monoclinic Ca<sub>3</sub>Cu<sub>2</sub>Al<sub>7</sub> (C2/m, No. 12) by r²SCAN => DOS within ~0.4 eV of E<sub>F</sub> 0.360 states/eV per atom
monoclinic MgZnPb<sub>4</sub>Sn<sub>2</sub>Se<sub>4</sub>S<sub>4</sub> (Pm, No. 6) by PET-OMat-S (machine-learned potential) => E<sub>f</sub> -0.6 eV/atom
InGaAl₂P₂Sb₂(010) surface (Cm, No. 8), 8.3 Å film by PBEsol => electron affinity (EA) 3.9 eV
cubic ZrRh<sub>2</sub>Cu (Fm-3m, No. 225), Ni<sub>Cu</sub>, 1 out of 8 by r²SCAN => substitutional energy 0.4 eV
orthorhombic TaRuSi (Pnma, No. 62), V<sub>Si</sub>[0], 24-atom supercell, referenced to the pure elements by HSE06 (remark: doubtful: it includes the strain energy of another functional's geometry) => formation energy 4.3 eV
hexagonal BaCuSn (P-6m2, No. 187), Co<sub>Cu</sub>, 1 out of 8 by HSE06 => DOS within ~0.4 eV of E<sub>F</sub> 0.477 states/eV per atom, spin polarization near the Fermi level 4.01 %, net magnetic moment of the simulation cell (spin only) 2.286 μB, maximum local spin moment 2.123 μB
monoclinic GaSi<sub>3</sub>C<sub>3</sub>N (Pm, No. 6), Sb<sub>C</sub> (site 2 of 3), 1 out of 12 by LDA => calculated widest DOS gap near the Fermi level E<sub>F</sub> 2.114 eV, calculated E<sub>LUMO</sub> − E<sub>HOMO</sub> 0.000 eV
trigonal Fe<sub>2</sub>Si (P-3m1, No. 164), Cu<sub>Fe</sub> (next to 3 Fe and 5 Si), 1 out of 24 by PBEsol => unit cell dimension a 3.887 Å, c-axis lattice parameter 4.795 Å, average distance from the dopant site to its 8 nearest neighbors 2.410 Å, change in cell volume per atom 0.596 %
rhombohedral Cd<sub>4</sub>ZnSeTe<sub>4</sub>(11-20) surface (R3m, No. 160), d<sub>slab</sub> = 4.5 Å by r²SCAN => surface energy 0.2 J m⁻²
tetragonal Sc<sub>5</sub>CN<sub>4</sub> (I4/m, No. 87) by PET-OMAD-S (machine-learned potential) => arithmetic mean of the Voigt and Reuss shear moduli 134.9 GPa, VRH-averaged elastic modulus E 327.8 GPa, C11 377.4 GPa, C12 98.98 GPa, C13 97.63 GPa, C33 381.8 GPa
hexagonal TaMoRh<sub>3</sub>Co<sub>3</sub> (P-6m2, No. 187) by LDA => DOS within ~0.4 eV of E<sub>F</sub> 0.884 states/eV per atom, maximum local spin moment 0.001 μB
monoclinic ScAu<sub>8</sub>Ga<sub>2</sub>(0 0 1) surface (C2/m, No. 12), d<sub>slab</sub> = 6.5 Å by r²SCAN (remark: doubtful: it includes the strain energy of another functional's geometry) => surface energy 0.7 J m⁻²